DFT results

formula  system  method  remark  result
formation of Rh(CH3C(O)CHC(CH2)O)(acac)2* + OH* from Rh(acac)3* + O* over Rh(111)  acac: acetylacetonate  harmonic transition-state theory on rev-vdW-DF2  this method missed its lab check on barriers; the barrier may be too low, as DFT didn't follow the whole path  log10 of the forward rate coefficient in s⁻¹ per surface site at 200 °C, for unit coverages of the reactants 3.2; log10 of the forward rate coefficient in s⁻¹ per surface site at 300 °C, for unit coverages of the reactants 4.9; log10 of the forward rate coefficient in s⁻¹ per surface site at 400 °C, for unit coverages of the reactants 6.2; log10 of the site-normalized backward rate constant in s⁻¹ at unit coverages, 300 °C -2.8
MoO2Br* → MoO2* + Br* on Mo(111)  -  harmonic transition-state theory on optB88-vdW//rev-vdW-DF2  the same calculation in rev-vdW-DF2 missed its lab check on barriers  log10(k_1/s⁻¹), forward step, T = 200 °C 10.6; log10(k_1/s⁻¹), forward step, T = 300 °C 11.0; log10(k_1/s⁻¹), forward step, T = 400 °C 11.2; log10 of the site-normalized backward rate constant in s⁻¹ at unit coverages, 300 °C 8.6
the reaction dmbd* + O* → CH3C(CH)C(CH2)CH3* + OH* on Ru(0001)  dmbd: 2,3-dimethylbutadiene  harmonic transition-state theory on RPBE//rev-vdW-DF2  -  log10 of the forward rate coefficient in s⁻¹ per surface site at 200 °C, for unit coverages of the reactants 0.2; log10 of the forward rate coefficient in s⁻¹ per surface site at 300 °C, for unit coverages of the reactants 2.6; log10 of the forward rate coefficient in s⁻¹ per surface site at 400 °C, for unit coverages of the reactants 4.2; log10 of the site-normalized backward rate constant in s⁻¹ at unit coverages, 300 °C 4.3
CHCH(O)CHC* → CCHCH(C)O* + H* on Ir(111)  -  harmonic transition-state theory on optB88-vdW//rev-vdW-DF2  the same calculation in rev-vdW-DF2 missed its lab check on barriers  log10(k_1/s⁻¹), forward step, T = 200 °C 6.9; log10(k_1/s⁻¹), forward step, T = 300 °C 8.1; log10(k_1/s⁻¹), forward step, T = 400 °C 8.8; log10 of the site-normalized backward rate constant in s⁻¹ at unit coverages, 300 °C 7.6